Simulation summary

distrontium stannate (P4_2/ncm), platinum-on-tin substitution (PtSn), sublattice concentration 1/4 | SevenNet-l3i5 (machine-learned potential) | substitution energy 3.67 eV
Ba3Sc2WO9 (P-3m1), neutral Sc vacancy, 30-atom cell | r²SCAN+rVV10 | net spin moment of the cell 3 μB | largest spin moment on one atom 0.737 μB
paramelaconite (Cu4O3), germanium-on-oxygen substitution (GeO) (site 2 of 2), 8.33% Ge substitution | HSE12 | density of states within about 0.4 eV of the Fermi level 0.000 states/eV per atom | net spin moment of the cell 6 μB | largest spin moment on one atom 0.760 μB
Mn3TiLa2B4 (C222) | DFT (r2SCAN) (remark: doubtful: it includes the strain energy of another functional's geometry) | energy of mixing from LaMn2B2 and LaTi2B2 in the I4/mmm structure 48.32 meV/atom
Mo2WTa2 (Fmm2), neutral tantalum vacancy defect (VTa) (next to 4 Mo and 4 Ta), simulation box of 35 atoms | DFT (r2SCAN) | mean outward shift of the defect site's first shell of neighbours -0.070 Å | largest shift of a host atom 0.091 Å
PtSc6Te2 (10-10) (P-62m), t_film = 13.4 Å | DFT (r2SCAN) | density of states within about 0.2 eV of the Fermi level 1.040 states/eV per atom
ZnPt2LaSi (P4/nmm) | DFT (r2SCAN) | density of states within about 0.2 eV of the Fermi level 0.694 states/eV per atom
SnCd3Se4 (100) (I-42m), t_film = 6.2 Å | AM05 (remark: doubtful: it includes the strain energy of another functional's geometry) | surface energy 0.54 J/m²
La2Sr2O5 (001) (Cmce), t_film = 10.2 Å | DFT (r2SCAN) | theoretical band gap 2.95 eV
Ir3Ti (P6_3/mmc), niobium-on-titanium substitution (NbTi), sublattice concentration 1/6 | TM (remark: doubtful: it includes the strain energy of another functional's geometry) | substitution energy 0.11 eV
Ca2GeS4 (P2_1) | hybrid DFT (HSE06) | theoretical widest gap near the Fermi level 3.549 eV | theoretical gap between filled and empty levels 3.549 eV
Zn3CuS4 (P-43m) | DFT (LDA) | elastic Debye temperature 304.4 K
Ru5TiSi4 (P4/mmm), zinc-on-silicon substitution (ZnSi) (site 2 of 2), sublattice concentration 1/16 | DFT (r2SCAN) | lattice constant a 2.954 Å | lattice constant c 14.66 Å | mean distance from the doped site to its 8 nearest neighbours 2.589 Å | change in volume per atom 0.277 %
TlCaI3, lead-on-thallium substitution (PbTl) in a sheet, sublattice concentration 1/6 | HSE12 | ionization potential 4.58 eV
Ni2RhSc3 (110) (P4/mmm), t_film = 4.4 Å | DFT (r2SCAN) | surface energy 1.43 J/m²
Ni2CoMoSi5 (100) (Imm2), t_film = 3.8 Å | DFT (PBEsol) | theoretical band gap 0.00 eV
NiEuGe3 (100) (I4mm), t_film = 4.3 Å | DFT (r2SCAN) | surface energy 0.93 J/m²
ordered Cu3VS2Te1.5Se0.5 (Cm) | SCAN0 | theoretical band gap 2.12 eV
PdAu2Sn4 (C2/m), (010) surface, 10.4 Å film | r²SCAN+SOC | density of states within about 0.2 eV of the Fermi level 0.421 states/eV per atom
CsThS2F (P21/m), (010) surface, 8.4 Å film | HSE12 | ionization potential 5.41 eV
ordered Cd0.8Zn0.2Se0.8S0.2 (P1) | DFT (PBEsol) | energy of formation -0.59 eV per atom
vacancy-ordered double perovskite Rb2PdBr6 (Fm-3m), (110) surface, 14.6 Å film | CHGNet 0.3.0+D3(BJ) (machine-learned potential) | surface energy 0.25 J/m²
hexagonal perovskite barium nickel trioxide, rhodium-on-nickel substitution (RhNi), sublattice concentration 1/6 | hybrid DFT (HSE06) | substitution energy 0.52 eV
SnSi2Ge3 (P6_3mc), neutral silicon-on-germanium antisite (SiGe) (next to 3 Si and 1 Sn), 36-atom supercell, referenced to the pure elements | DFT (PBEsol) | defect formation energy 0.07 eV